Calculated properties

* anticotunnite Mg2Si(010) slab, film thickness 6.3 Å: LDA vacuum work function 4.45 eV
* InNi2Np2(100) slab in P4/mbm, film thickness 7.0 Å: HSEsol (remark: not the ground state) vacuum work function 3.15 eV